bixbyite In₂O₃, indium vacancy next to a zinc dopant on an indium site (V_In–Zn_In) / HSE06 / total magnetization for charge state q = -1: 1 μ_B
HfO₂ [Pca2₁], magnesium dopant on a hafnium site next to an aluminum dopant on a hafnium site (Mg_Hf–Al_Hf) / HSE06 / total magnetization for charge state q = -3: 0 μ_B
4H-SiC, gallium dopant on a silicon site next to a beryllium dopant on a silicon site (Ga_Si–Be_Si) / HSE06 / total magnetization for charge state q = -2: 1 μ_B / total magnetization for charge state q = -3: 0 μ_B
cubic GaAs, sulfur dopant on an arsenic site next to a nitrogen dopant on an arsenic site (S_As–N_As) / HSE06 / total magnetization for charge state q = +1: 0 μ_B
rhombohedral LaAlO₃ [R3̄c], lanthanum vacancy next to a silicon dopant on an aluminum site (V_La–Si_Al) / HSE06 (remark: the host may rearrange around Si_Al–v_La(+1)) / total magnetization for charge state q = +1: 1 μ_B
alpha-quartz SiO₂, carbon dopant on an oxygen site next to an arsenic dopant on a silicon site (C_O–As_Si) / HSE06 (remark: As_Si–C_O(+1) can rearrange into a lower defect; As_Si–C_O can rearrange into a lower defect) / total magnetization for charge state q = +1: 0 μ_B
beta-Ga₂O₃, hafnium dopant on a gallium site next to an iron dopant on a gallium site (Hf_Ga–Fe_Ga) / HSE06 / total magnetization for charge state q = +1: 5 μ_B / total magnetization for charge state q = 0: 4 μ_B
α-CaF₂, calcium vacancy next to a lanthanum dopant on a calcium site (V_Ca–La_Ca) / HSE06 (remark: the host may rearrange around La_Ca–v_Ca(+2); a lower state of La_Ca–v_Ca(+2) may be missing) / total magnetization for charge state q = +2: 1 μ_B
zinc-blende SiGe, gallium dopant on a silicon site (Ga_Si), an ordered alloy / HSE06 / total magnetization for charge state q = -1: 0 μ_B
HfZrO4 [Pc], La on Zr's site next to Sc on Hf's site, an ordered alloy / HSE06 (remark: the host may rearrange around La_Zr–Sc_Hf(+1)) / total magnetization for charge state q = +1: 1 μ_B
anatase (TiO₂), aluminum dopant on a titanium site (Al_Ti) / HSE06 (remark: the host may rearrange around Al_Ti(+1)) / total magnetization for charge state q = +1: 2 μ_B
InGaZnO₄ [P2/m], hydrogen at an interstitial site next to a gallium vacancy (Hᵢ–V_Ga), an ordered alloy / HSE06 / total magnetization for charge state q = -2: 0 μ_B